Calculated properties

orthorhombic YPdAs (Pnma, no. 62)
functional: PBEsol
bulk modulus B: 122 GPa